gas-phase silylation Ru(C2H5)Cp(CO)2 + Si2H6 → Ru(SiH3)Cp(CO)2 + SiH3CH2CH3 / transition-state theory with Eckart tunneling on PW6B95-D3(BJ)//ωB97X-D3(BJ) (remark: not checked against measurements; part of the path wasn't followed, so the barrier may be higher) / log10 of the rate constant in cm³ molecule⁻¹ s⁻¹ (100 °C, high-pressure limit) -40.0 / log10 of the rate constant in cm³ molecule⁻¹ s⁻¹ (200 °C, high-pressure limit) -34.8 / log10 of the rate constant in cm³ molecule⁻¹ s⁻¹ (300 °C, high-pressure limit) -31.4 / log10 of the rate constant in cm³ molecule⁻¹ s⁻¹ (400 °C, high-pressure limit) -29.0
Ti2AlC (space group P63/mmc), H trapped at a vacancy of Al, H next to 3 Ti, including the vacancy's formation, H taken from H2 gas, removed Al referred to the pure element / PBEsol on rescaled r2SCAN geometries (remark: not checked against measurements) / solution energy (without zero-point energy) 1.96 eV / solution energy (with zero-point energy from r2SCAN) 2.03 eV
perovskite SrTiO3 with 4 Ca for Sr in 8 formula units, one quasi-random cell, (001) film at +3% biaxial strain, space group Pm / r2SCAN+rVV10 (remark: not checked against measurements; for one orientation of the dopants) / mean bond length of Sr 2.695 Å / shortest bond of Sr 2.469 Å / effective coordination number of Sr 10.1 / largest displacement of Sr from its ideal site 0.25 Å / mean bond length of Ca 2.503 Å / shortest bond of Ca 2.339 Å
the gas-phase dissociative electron attachment e⁻ + ZnCl(OH) → ZnCl + OH⁻ / CCSD(T)//ωB97X-D3(BJ) (remark: not checked against measurements) / thermochemical threshold energy at 0 K 2.51 eV
alpha-quartz SiO2 (space group P3221), interstitial Au, charge +2, spin 1/2, about C2 symmetry, nucleus: Si with 4 O at 1.57 to 1.70 Å, 2.91 Å from the atom with the most spin, mean of 2 alike / DD-PBE0 on HSE06 geometries / net spin on the atom (in its Voronoi cell) 0.000 electrons
amorphous indium gallium zinc oxide with an atomic ratio of In:Ga:Zn = 1:2:1, Zn atom (bonded to 5 O; to 4 O without the defect; 3.73 Å from the defect) at interstitial H (charge -1; as H on metal; nearest metals Ga at 1.7 Å, Zn at 1.7 Å, Ga at 2.5 Å, Zn at 2.7 Å and Ga at 3.0 Å) / LAK on r2SCAN geometries (remark: such values missed their lab check; a learned potential made the glass; usually not the lowest form at this charge; includes a lasting rearrangement of the glass) / quadrupole coupling C_Q of ⁶⁷Zn 24.6 MHz
bare monoclinic HfO2(001), ordered monolayer of the phosphonic acid C11H25O3P (R-PO(OH)2 → RPO3H* + H*, R = undecyl, H* on a surface anion) / r2SCAN+rVV10 on rev-vdW-DF2 geometries (remark: this kind of calculation missed its lab check; at one density or more, includes a rearrangement of the surface; at one density or more, protons moved, so the layer isn't quite the equation's product) / packing density with the lowest energy per molecule (out of 2.53 and 3.79) 2.53 molecules/nm²
a-InGaO (In:Ga = 3:1), O atom (bonded to 4 In; 3.44 Å from the defect) at an O vacancy (charge +2; the missing O was bonded to 3 In; nearest metals In at 2.3 Å, In at 2.5 Å, In at 2.6 Å, In at 2.6 Å and Ga at 3.5 Å) / LAK on r2SCAN geometries (remark: such values missed their lab check; a learned potential made the glass) / quadrupole coupling C_Q of ¹⁷O 1.91 MHz
CI_ad → Cad + I_ad on the (0001) surface of Ru / rev-vdW-DF2 (remark: this method missed its lab check; no saddle was found on the path) / energy of the proposed path's top above the adsorbed reactant 0.00 eV
SiH4/α-Al2O3(1-102), hydroxylated (terminal OH: 4.1 nm⁻², bridging OH: 4.1 nm⁻²), non-dissociative adsorption, θ = 0.82 nm⁻² / r2SCAN+rVV10 / net Bader charge on the adsorbate 0.00 e / vacuum level shift on adsorption -0.15 eV
gaseous HfF2(NH3), name: amminedifluorohafnium / ωB97M-V//ωB97X-D3(BJ) (remark: the spin-orbit correction may lower a closed shell slightly too much) / Hf 6s share of the orbital emptied by vertical ionization 57 % / Hf 5d share of the orbital emptied by vertical ionization 32 % / share of the orbital emptied by vertical ionization that lies outside the free atoms' occupied shells 6 % / root-mean-square radius of the orbital emptied by vertical ionization 1.9 Å
gaseous NiH2⁻, doublet, anion of: nickel dihydride / ωB97X-D3(BJ) / Ni-H distance (center to ligand) 1.586 Å / H-Ni-H angle 180 degrees
wurtzite GaN, copper on the gallium site, 1 × 10²⁰ cm⁻³ defects in the -1 charge state, 1 unpaired electron each, at 300 K in the relaxation time approximation, excluding scattering by free carriers / r2SCAN + T-matrix and Boltzmann transport (remark: this method missed its lab check on dopants that give free carriers; the defect's scattering is probably a little low; leaves out scattering by the defect's spin or reorientation) / phonon frequency (below which 50% of the heat is carried) 4.7 THz / phonon mean free path (below which 50% of the heat is carried) 110 nm
Mo(111) with adsorbed Mo(CO)3 / optB88-vdW//rev-vdW-DF2 (remark: the same calculation in rev-vdW-DF2 missed its lab check) / formation energy (against Mo(s), CH4(g), H2O(g) and H2(g)) 2.37 eV
Al3Sc (space group Pm-3m, cubic), free-standing [100] nanowire (d = 1.73 nm), periodic Al42Sc14 cell of 56 atoms, current parallel to the wire, at 300 K / DFT-r2SCAN (remark: not checked against measurements) / ballistic conductance 10.3 G₀ / ballistic conductance per cross-sectional area 0.340 ×10¹⁵ S/m² / ratio to the bulk's ballistic conductance per area 0.585 / ratio to the bulk's conductivity (at the same constant relaxation time) 0.360
zinc-blende InAs (space group F-43m), Ga on In's site, neutral, 1e20 defects/cm³, 300 K, relaxation-time approximation / PBEsol (partly with r2SCAN force constants) + T-matrix and Boltzmann transport (remark: the same calculation in r2SCAN missed its lab check; the host's gap nearly or wholly closes in this functional) / phonon frequency (below which 50% of the heat is carried) 0.95 THz / phonon mean free path (below which 50% of the heat is carried) 340 nm